Computed values

C8H20Br2CoO6 (space group P-1) / r²SCAN+rVV10 / magnetization M: 0.08 μ_B/atom